HSE06+D3(BJ) gives Cs5RbBr6 (P2/m) a calculated minimum vertical band gap of 5.395 eV.
PW91 predicts that simple cubic bismuth (No. 221) (pressure: 0.5 GPa) has a D(E_F) of 0.577 states/eV per atom and an average v_F of 16.56 10⁵ m/s.
GGA-PBEsol gives Al₄SnO₈ (aluminum tin oxide) (No. 12) (+0.75% biaxial strain parallel to (001)) an electron band mass of 0.40 m₀.
HSE06@PBE gives Li₂ZrWO₆ (lithium zirconium tungsten oxide) (No. 146) (-4.5% biaxial strain parallel to (0001)) a calculated bandgap energy of 4.9 eV.
GGA-PBE predicts that In₇P₆As (No. 8) (remark: doubtful: it includes the strain energy of another functional's geometry) has a ΔH_f of -0.2 eV/atom.
r2SCAN+rVV10 gives Sn3SiO8 (Pmmm) (-2% biaxial strain in the (010) plane) a hole eff. mass (directional harmonic avg.) of 1.740 m₀.
GGA-PBE predicts that CoIr₂Si₆ (cobalt iridium silicide) (No. 139) (remark: without LO-TO splitting) has a highest optical phonon frequency at Γ of 385 1/cm.
GW (G0W0@PBE) predicts that scandium aluminate (No. 156) (pressure: 10 GPa) has a calculated minimum vertical band gap of 5.758 eV.
GGA-PBE predicts that Hf₂ZrSn₃N₈ (hafnium zirconium tin nitride) (No. 1) has an electron band mass of 0.28 m₀.
GFN1-xTB (tight binding) predicts that Ga₄P₃Sb (No. 38) (lattice parameters set to Ga₄P₃As values) (remark: without LO-TO splitting) has a highest optical phonon frequency at Γ of 339 1/cm.
EAM (force field) predicts that intermetallic CoAg₂Al₃ (No. 156) (-3% axial strain in the [11̄00] direction) (remark: doubtful: it relaxed to a cell whose proportions differ from the given one's by over 8%) has a volume of 16 A^3/atom.
MACE-MPA-0 (machine-learned potential) predicts that Zn₅S₄Se (No. 160) has an elastic constant C44 of 25.69 GPa.
optB86b-vdW predicts that GeScSb₃S₇ (No. 156) has an electron band mass of 0.26 m₀.
GGA-PBEsol gives In₃P₂As (No. 44) (remark: doubtful: the gap is so narrow that the bands may be inverted) an electron band mass of 0.02 m₀.
r²SCAN predicts that nickel chromite (No. 227) (+1.5% biaxial strain parallel to (001)) has a calculated bandgap energy of 0.0 eV. Experimentally, unstrained NiCr2O4 (spinel, Fd-3m) has an optical gap of 1.8 eV (ceramic, 298 K, UV-Vis absorption).
rigid-ion Morse (force field) gives Mg2SnGeO6 (R3) a VRH shear modulus G of 106.9 GPa, a Young's modulus E in the Hill approximation of 272.7 GPa, an elastic constant C11 of 350.5 GPa, an elastic constant C12 of 128.2 GPa, an elastic constant C13 of 131.5 GPa and an elastic constant C33 of 339.7 GPa.